First-principles data

4H-SiC, substitutional nickel impurity at the silicon site, 4H polytype, charge -2, spin 1, on the hexagonal site of Si, about C3v symmetry, nucleus: C with 4 Si at 1.87 to 1.91 Å, 4.74 Å from the atom with the most spin, mean of 3 alike
functional: PBEsol on HSE06 geometries
carbon-13 contact hyperfine coupling: 0.99 MHz
¹³C anisotropic hyperfine parameter b (A∥ = a + 2b): 0.28 MHz
spin density integrated over the atom's Voronoi cell: 0.003 electrons